DFT results

| formula | symmetry | system | functional | result |
|---|---|---|---|---|
| VS (vanadium(II) sulfide) | P-6m2 | - | r2SCAN meta-GGA | lattice constant a 3.142 Å; lattice constant c 3.070 Å |
| Ta3Ti5C4 | Cm | point defect Si_C (next to 2 Ta and 4 Ti), 1 of 8 replaced | r2SCAN meta-GGA | lattice constant a 10.73 Å; lattice constant b 6.115 Å; lattice constant c 6.150 Å; mean distance from the doped site to its 6 nearest neighbours 2.356 Å; change in volume per atom 4.388 % |
| As2SSe2 | P-1 | point defect Pb_As (next to 3 Se), 1 of 12 replaced | rVV10 | lattice constant a 3.510 Å; lattice constant b 9.037 Å; lattice constant c 9.350 Å; mean distance from the doped site to its 3 nearest neighbours 2.816 Å; change in volume per atom 0.383 % |
| Cu4Ni2Ca | I4/mmm | - | r2SCAN meta-GGA | lattice constant a 6.220 Å; lattice constant c 4.803 Å |
| Ge2TeS2 | Cc | point defect In_Ge (4-fold site), 1 of 12 replaced | r2SCAN meta-GGA | lattice constant a 9.453 Å; lattice constant b 14.57 Å; lattice constant c 6.939 Å; mean distance from the doped site to its 4 nearest neighbours 2.654 Å; change in volume per atom 0.860 % |
| L21 FeCo2Si | - | point defect Li_Co, 1 of 16 replaced | DFT (PBEsol) | lattice constant a 5.549 Å; mean distance from the doped site to its 8 nearest neighbours 2.412 Å; change in volume per atom -0.053 % |
| TlHgCsCl6 | P312 | - | r2SCAN meta-GGA | lattice constant a 6.873 Å; lattice constant c 7.799 Å |
| Pt2SnHfS8 | Cm | point defect Bi_Sn, 1 of 4 replaced | r²SCAN+D3(BJ) | lattice constant a 23.41 Å; lattice constant b 3.604 Å; lattice constant c 6.126 Å; mean distance from the doped site to its 6 nearest neighbours 2.669 Å; change in volume per atom 0.632 % |
| SnSi11 | Pm | - | DFT (PBEsol) | lattice constant a 6.762 Å; lattice constant b 3.907 Å; lattice constant c 9.566 Å |
| AlGa2InAs4 | I-4 | - | r2SCAN meta-GGA | lattice constant a 5.783 Å; lattice constant c 11.53 Å; density 5.005 g/cm³; mean distance to the nearest neighbour 2.478 Å; mean distance from Ga to its 4 nearest neighbours 2.462 Å |
| chalcopyrite zinc tin diphosphide | I-42d | point defect Ge_Sn, 1 of 10 replaced | HSE06 hybrid DFT | lattice constant a 5.648 Å; lattice constant c 11.29 Å; mean distance from the doped site to its 4 nearest neighbours 2.357 Å; change in volume per atom -1.206 % |
| Sn3Lu5O | Fmmm | - | r2SCAN meta-GGA | lattice constant a 11.28 Å; lattice constant b 11.29 Å; lattice constant c 13.48 Å |
| In2PdPtTi2 | P-6m2 | point defect Pb_In (next to 3 Pd, 2 Pt and 6 Ti), 1 of 12 replaced | r2SCAN meta-GGA | lattice constant a 4.635 Å; lattice constant c 5.605 Å; mean distance from the doped site to its 11 nearest neighbours 2.923 Å; change in volume per atom 0.664 % |
| Mo3W2V3 | Immm | - | r2SCAN meta-GGA | lattice constant a 3.093 Å; lattice constant b 4.385 Å; lattice constant c 17.39 Å; density 11.38 g/cm³; mean distance to the nearest neighbour 2.648 Å; shortest distance between two atoms 2.630 Å |
| MgTiZn | P4/nmm | - | r2SCAN meta-GGA | lattice constant a 3.183 Å; lattice constant c 10.36 Å |
| AlB3P4 | R3m | point defect S_P (site 3 of 4), 1 of 16 replaced | r2SCAN meta-GGA | lattice constant a 3.326 Å; lattice constant c 33.98 Å; mean distance from the doped site to its nearest neighbour 2.042 Å; change in volume per atom -0.933 % |